When Cu2ScAlO4 (space group P2/m, No. 10) is calculated with HSE03, the calculated maximum gap around the Fermi energy is 3.179 eV and the calculated highest occupied to lowest unoccupied eigenvalue gap is 3.179 eV.